Computed values

## Gd2CuO4 (I4/mmm)
DFT-r2SCAN results
density: 8.22 g/cm3
energy relative to competing phases: -1 meV per atom
crystal binding energy relative to isolated atoms: 6.20 eV atom⁻¹

## PbBi2Se4 (R-3m)
rev-vdW-DF2 results
total magnetic moment per atom: 0.00 μB/atom

## FePd7 (P63/mmc)
DFT-r2SCAN results
density: 11.31 g/cm3
energy relative to competing phases: 37 meV per atom
crystal binding energy relative to isolated atoms: 4.25 eV atom⁻¹
DOS at E_F: 0.90 per eV per atom

## Tl3PS3 (R3m)
DFT-HSE06 results
computed E_g (direct): 1.52 eV